vdW-DF2 gives Fe at the Ga position (FeGa) (4-fold site) in Ga$_2$Al$_4$N$_3$P$_3$ (space group Cm) (substituted fraction x = 1/4) (remark: doubtful: it includes the strain energy of another functional's geometry) a substitution energy of 1.15 eV.
GLLB-SC predicts that a (100)-oriented surface of TlHBr$_2$ (space group I4/mcm) (t$_{film}$ = 3.7 Å) has a calculated band gap of 5.97 eV.
MACE-MPA-0 (machine-learned potential) gives a neutral native Si interstitial (Si$_{i}$) in ScNi$_2$Si (space group P6$_3$/mmc) (32-atom host supercell, chemical potentials taken from the elemental phases) a formation energy of -0.29 eV.
DFT (PBEsol) gives TiIrGa$_5$ (space group P4/mmm) a formation energy of -0.40 eV/atom.
vdW-DF-cx gives YScAl$_2$ (space group P4/mmm) a calculated band gap of 0.00 eV.
r2SCAN+D3(BJ) predicts that a neutral Sc vacancy (VSc) (8-fold site) in Sc$_5$Ir$_3$ (space group P6$_3$/mcm) (32-atom cell, Ir-rich growth conditions) has a formation energy of 0.71 eV.
mBEEF predicts that a film, in (100) orientation, of HfNb$_2$Si$_2$ (thickness ≈ 10 Å, indices referred to the ordered cell) has a work function of 4.16 eV.
HLE17 predicts that a (11-20)-oriented surface of ordered Mg$_{0.8}$Zn$_{0.2}$Se (space group R3m) (t$_{film}$ = 4.1 Å) has an ionization energy of 7.29 eV.
DFT (r2SCAN) gives MoVSe$_2$Te$_2$ (space group Pm) (remark: doubtful: it includes the strain energy of another functional's geometry) a formation energy of -0.52 eV/atom.
HSE12 gives a (100)-oriented surface of Y$_2$Au$_2$Bi (space group P4/mbm) (t$_{film}$ = 7.9 Å) (remark: doubtful: it includes the strain energy of another functional's geometry) a surface energy of 1.07 J/m2.
HISS predicts that neutral antisite S on the Hf sublattice (SHf) (site 1 of 2) in Hf$_2$TaS$_3$Se$_3$ (space group P3m1) (supercell of 36 atoms) has a density of states within about 0.4 eV of the Fermi level of 0.186 states/eV per atom.
SevenNet-0 (machine-learned potential) predicts that Ba5ZnIn2 (space group Pbam) has a bulk modulus of 20 GPa.